Calculated properties

At the r2SCAN ΔSCF on r2SCAN+rVV10 geometries level, a C atom (in CH2O; bonded to 2 H and O, and to O of the surface) of reacted HCHO (inserted into a surface Si-O bond) on amorphous SiO2 with 4.1 OH per nm² (coverage 0.69 per nm²) (remark: its lab check passed, but had no case like this; one small patch, and a learned potential made the glass; the surface is metastable, as it has a lower form; other products may be lower) shows a C 1s BE (vs. E_vac of the adsorbate-free surface, one-point calibration to experiment) of 294.39 eV.